Computed values

## methylated amorphous SiO₂ as a model for SiOCH, with 2.8 Si–CH₃ nm⁻² and 1.4 OH nm⁻², reaction O-H* + Hf(MeCp)2Me(OMe) → O-Hf(MeCp)2Me* + MeOH (Hf(MeCp)2Me(OMe) = methoxo(methyl)bis(methylcyclopentadienyl)hafnium), simulation cell cross-section 1.45 nm²
r2SCAN+rVV10 results
remark: this method missed its lab check on barriers; one patch of a glass that a learned potential made; the slab may have a lower form
barrier height measured from the adsorbed state: 0.54 eV
ETS relative to the separated reactants: -0.54 eV

## H-covered Si(001)-2×1, reaction PH3(g) + H* → PH2* + H2(g) (exchange with a surface group; the two bonds swap partners) at a surface Ge atom next to Ge, 2.36 nm² cell
ωB97M-V//r2SCAN+rVV10 results
remark: not checked against measurements
ΔE‡ (from the adsorbed state): 2.60 eV
ETS relative to separated reactants: 2.32 eV
energy barrier of the reverse surface reaction, from adsorbed products: 2.61 eV
overall kinetic barrier for reaction and desorption (largest cumulative climb between any state and a later one): 2.60 eV

## β-Si₃N₄(101̄0) surface with 4.5 NH₂/nm² and 4.5 NH/nm², reaction NH2* + HCOOH → O2CH* + NH3 (surface group's replacement), periodic surface cell, 1.32 nm²
RPBE//r2SCAN+rVV10 results
remark: not checked against measurements; a barrierless path may exist
ΔE‡ (from the adsorbed state): 1.15 eV
ETS relative to separated reactants: 0.87 eV
energy barrier of the reverse surface reaction, from adsorbed products: 1.20 eV

## pristine Al(111) surface, etch step HF(g) → F (on 1 Al) + H (on 3 Al) (HF breaking its H-F bond), 1.10 nm^2 surface supercell
r2SCAN+rVV10 results
remark: not checked against measurements
barrier height measured from the adsorbed state: 0.23 eV
transition state energy with respect to the separated reactants: 0.07 eV
activation energy of the reverse reaction: 1.34 eV

## H/Ge(001)-(2×1), H-covered everywhere but the reaction site, reaction SnH4(g) → SnH3* + H* (dissociative adsorption) at the two atoms of one dimer (bare Ge and bare Ge), periodic surface cell, 2.56 nm²
r2SCAN+rVV10 results
remark: this method missed its lab check on barriers
ΔE‡ (from the adsorbed state): 0.20 eV
ETS relative to separated reactants: -0.36 eV
activation energy of the reverse reaction: 1.70 eV
overall reaction barrier, maximum energy rise from any state to a subsequent state: 0.20 eV

## HfSiO₄ glass, reaction Hf-O + NH3 → Hf-NH2 + H-O of one molecule with one Hf-O bond, via the lowest-energy TS located among the bonds studied
r2SCAN on r2SCAN+rVV10 geometries results
remark: barely checked against measurements; a learned potential made the glass; probably about 0.2 eV too low, to judge by coupled cluster on molecules; the search is unsure in glasses with a metal; the attacked bond doesn't fully break; includes the molecule's move from another atom, where it may react more easily
E_act with respect to the molecule's most favorable state next to the bond: 0.43 eV

## 4H-SiC(0001) with a monolayer of F (one on each outermost Si atom), etch step (*C)3SiF + H(g) → (*C)2SiHF + *C• (H• breaking the Si-C back bond, from the Si side), supercell cross-section 0.98 nm²
HSE06-D3(BJ)//r2SCAN+rVV10 with a ωB97M-V cluster correction results
remark: r2SCAN+rVV10 missed its lab check on barriers; a higher saddle may lie on the way; a lower path may exist; on the hexagonally stacked one of this polytype's two terraces; semilocal DFT tends to lower or remove radicals' barriers
barrier height ΔE‡ above the adsorbed pre-reaction complex: 1.21 eV
TS energy relative to isolated reactants: 1.20 eV
reverse barrier height: 0.22 eV
effective barrier (largest energy rise from an earlier to a later state along the pathway): 1.21 eV

## H-covered Si(110), reaction SiCl2(g) + H* → SiHCl2* (insertion in a surface bond) at a surface Si atom, 1.25 nm² cell
ωB97M-V//r2SCAN+rVV10 results
remark: not checked against measurements
ΔE‡ (from the adsorbed state): 0.80 eV
ETS relative to separated reactants: 0.42 eV
activation energy of the reverse reaction: 2.12 eV
overall reaction barrier, maximum energy rise from any state to a subsequent state: 0.80 eV

## pristine Ru(0001), reaction SiMe3(OMe) → C4H11OSi* + H* (by C-H scission; SiMe3(OMe) = methoxytrimethylsilane), simulation cell cross-section 1.01 nm²
RPBE//r2SCAN+rVV10 results
remark: r2SCAN+rVV10 missed its lab check on barriers
barrier height measured from the adsorbed state: 0.67 eV
ETS relative to the separated reactants: 1.31 eV

## model native oxide of W: a-WO₃, 4.1 OH nm⁻², reaction C2H5O* → C2H4O + H* at a full inhibitor layer of ethanol (bound by EtOH + OH* → C2H5O* + H2O; 3.4 per nm²), simulation cell cross-section 1.46 nm²
rev-vdW-DF2//r2SCAN+rVV10 results
remark: r2SCAN+rVV10 missed its lab check on layers' densities and losses; may be too low, as electrons probably enter the slab's coarsely sampled conduction band; one patch of a glass that a learned potential made
Ea: 2.11 eV
energy of reaction to the adsorbed products: 2.14 eV
E_rxn, separated final state: 2.81 eV
ΔE_des (gaseous product): 0.67 eV

## a-SiC:H with 42 at.% H (modeled as Si₄₀C₄₄H₆₀), reaction Si-C + HF → Si-F + H-C of one molecule with one Si-C bond, via the lowest-energy TS located among the bonds studied
rev-vdW-DF2 on r2SCAN+rVV10 geometries results
remark: barely checked against measurements; the glass is a bond-switching model; probably about 0.2 eV too low, to judge by coupled cluster on molecules
E_act with respect to the molecule's most favorable state next to the bond: 0.89 eV

## non-crystalline Ta₂O₅ with 4.7 surface OH groups per square nanometer, reaction O-H* + Mo(PhEt)2 → O-Mo(PhEt)(PhEt·H)* (Mo(PhEt)2 = bis(ethylbenzene)molybdenum), simulation cell cross-section 1.27 nm²
optB88-vdW//r2SCAN+rVV10 results
remark: r2SCAN+rVV10 missed its lab check on barriers; a lower path may exist; crowded by its periodic images; one patch of a glass that a learned potential made; the slab has a lower form
barrier height measured from the adsorbed state: 1.15 eV
ETS relative to the separated reactants: -0.44 eV